At the r²SCAN level, Cs$_4$Ag$_5$O$_{10}$ (P2/m) shows a ΔE$_f$ of -0.61 eV per atom.
According to r2SCAN+rVV10, Ca2SnCl6 (R-3) has a theoretical energy band gap of 3.92 eV.
At the r²SCAN level, CeRh$_2$Ge$_2$ (I4/mmm) shows a ΔE$_f$ of -0.94 eV per atom.
At the GGA-PBE level, SrAs (P$\bar{6}$2m) shows a cell volume per atom of 31.3 Å^3/atom.